Computed values

Task: estimate the optB88-vdW//rev-vdW-DF2 result for the reaction SiH2* → SiH* + H* on Mo(111) (remark: not checked against measurements).
Answer: reaction energy relative to isolated adsorbed species, without coadsorbate interactions -0.32 eV

Q: What does DFT-r2SCAN give for the Σ5 (430)/(100)[001] asymmetric tilt grain boundary in CsCl-type RuAl?
A: The nearest-neighbour Al–Al spacing (minimum) is 2.57 Å, the shortest Al–Ru interatomic distance is 2.44 Å and the nearest-neighbour Ru–Ru spacing (minimum) is 2.60 Å.

Task: estimate the r2SCAN+rVV10 result for GaN:Er (16.7 cat%), layered hexagonal structure with the layers fixed flat (fully relaxed, single Ga40Er8N48 SQS).
Answer: cell volume per cation 23.84 Å³ and axial ratio c/a 1.383

Q: What does DFT-HSE06 give for Mo-site Cr in free-standing MoSi2N4 single layer?
A: The charge state with the lowest formation energy at midgap EF is 0.00 e, the maximum stable charge state is 0.00 e and the lowest stable charge state is -1 e.